Calculations on a substitutional vanadium dopant in silicon (charge -1, spin 1, about Td symmetry, nucleus: V with 4 Si at 2.44 to 2.45 Å, part of the defect and with the most spin) with r²SCAN on HSE06 geometries (remark: not checked against measurements) yield a quadrupole coupling eQVzz/h of ⁵¹V of 0.00 MHz.